Q: What does PBEsol give for the band of the O-H stretch of weakly hydrogen-bonded OH bonded to Si (the lower in wavenumber of 2 such; 2 modes per cell) at the reacting site before the step O-H* + HfCl4 → O-HfCl3* + HCl on low-cristobalite SiO2(101) (single-silanol coverage: 4.9 nm⁻²) (1.6 nm² cell) (remark: not checked against measurements; rough, from few k-points)?
A: The infrared intensity (per cell, summed over both in-plane directions) is 1100 km/mol.